Simulation summary

diamond cubic Si (Fd-3m), substitutional Cu dopant, charge state -1; HSE (remark: rough, as its electronic state depends on the k-points; the force constants are rough); stretching force constant between copper and each of its 4 nearest silicon atoms: 5.3 eV/Å²